Simulation summary

crystal; symmetry; functional; result
AgIrS2O8; C2/m, no. 12; G0W0 from r²SCAN; "minimum direct gap from r²SCAN-based G₀W₀ 4.30 eV; r2SCAN-based G0W0 direct–fundamental gap difference 0.01 eV"
InBe2LiTe4; I-4, no. 82; HSEsol; atomic volume 26 Å^3/atom